Calculated properties

formula & space group & system & functional & remark & result \\
\hline
B2 TiRu & No. 221 & Rh-for-Ru substitution, sublattice concentration 1/16 & HSE12 & - & density of states within about 0.4 eV of the Fermi level 0.167 states/eV per atom \\
Fe$_{2}$CoAl & No. 47 & - & r2SCAN meta-GGA & - & density of states within about 0.4 eV of the Fermi level 0.649 states/eV per atom; spin polarisation near the Fermi level -34.13 %; largest spin moment on one atom 2.734 μB \\
1T-PtSe2 & P-3m1 & Pb substituting for Pt, 1 in 9 & GFN1-xTB (tight binding) & doubtful: it relaxed to a cell whose proportions differ from the given one's by over 8% & density of states within about 0.4 eV of the Fermi level 0.366 states/eV per atom \\
La$_{2}$Ru$_{5}$Si$_{4}$ & No. 69 & Au-for-Ru substitution (site 2 of 3), dopant: Au, 5% & DFT (PBEsol) & - & density of states within about 0.4 eV of the Fermi level 0.408 states/eV per atom \\
Ba$_{3}$Sr$_{3}$Ca$_{8}$ & No. 2 & - & r2SCAN+SOC & - & density of states within about 0.4 eV of the Fermi level 1.261 states/eV per atom \\
HfV$_{2}$WN$_{2}$ & No. 99 & - & r2SCAN meta-GGA & - & density of states within about 0.4 eV of the Fermi level 0.512 states/eV per atom \\
ZrTaSeTe$_{3}$ & No. 156 & neutral vacancy on the Te sublattice (site 1 of 3), simulation box of 24 atoms & TM & - & density of states within about 0.4 eV of the Fermi level 0.379 states/eV per atom \\
Co$_{7}$Cu & No. 166 & - & optB88-vdW & - & density of states within about 0.4 eV of the Fermi level 1.116 states/eV per atom; spin polarisation near the Fermi level -63.16 %; largest spin moment on one atom 1.628 μB \\